trisilylamine adsorbed on Si(100)-(2×1), with one NH2 and one H on each dimer, and every NH2 on the same side of the row, intact molecule, surface coverage 0.85 nm^-2; r²SCAN+rVV10; d_min(Si_ads···N_surf), nonbonded: 3.00 Å; largest change in d(Si–N) from the free to the adsorbed molecule: 0.018 Å
SiH3(NMe2) adsorbed on a free monolayer of h-BN, intact molecule, surface coverage 0.74 nm^-2; r²SCAN+rVV10; d_min(Si_ads···N_surf), nonbonded: 3.51 Å